Simulation summary

According to DFT (PBEsol), a neutral vacant tantalum site in hexagonal tantalum titanium boride (TaTiB4) (P6/mmm) (24-atom cell, μi = μi(pure element)) has a ΔEf of 2.9 eV.
According to PET-OMat-S (machine-learned potential), a neutral vacant selenium site (next to 2 Mo and 1 Nb) in orthorhombic ordered NbW0.5Mo0.5Se4 (Pmm2) (24-atom cell, μi = μi(pure element)) (remark: doubtful: it includes the strain energy of another functional's geometry) has a ΔEf of 3.1 eV.